Simulation summary

We ran r2SCAN+rVV10 on nickel phosphorus trisulfide (NiPS3) (C2/m, #12) (remark: in its own antiferromagnetic order) and found that its magnetic moment is 0.00 μB/atom.

When Cr23C6 (Fm-3m, #225) is calculated with AM05, the magnetic moment is 0.00 μB/atom.

We ran PBEsol on CoSb2O6 (P42/mnm) (remark: in its own antiferromagnetic order) and found that its magnetic moment is 0.00 μB/atom.

When Ni2HfGa (Fm-3m) is calculated with r2SCAN+rVV10, the magnetic moment is 0.00 μB/atom.